Sc2TiCu (P4/mmm, No. 123) by r2SCAN meta-GGA => calculated E_g 0.00 eV
lead nickelate (PbNiO3) (Pm-3m, No. 221) by MN15-L => calculated E_g 0.00 eV